Calculations on Ti6CN (P-31c) with r2SCAN yield a ħω_ph at 50% of cumulative ρ(77 K) of 18 meV.
Calculations on monoclinic BaO8P2Th (C2/c, monoclinic) with HSE06 yield a high-frequency dielectric constant ε∞ of 3.04, an index of refraction (n) of 1.74, a birefringence Δn of 0.091, an electronic zero-frequency reflectivity R(0) of 0.074 and an electronic polarisability of 15.7 Å³ per formula unit.